Simulation summary

Rb4TaNb3N8 (P-4) by HSE06 → lowest photon energy hν with α ≥ 10 μm⁻¹ 3.215 eV, reflectance (589 nm) 19.34 %, refractive index at 589 nm 2.570, imaginary part of the refractive index at 589 nm 0.000, refractive index at 193 nm 2.165, imaginary part of the refractive index at 193 nm 0.766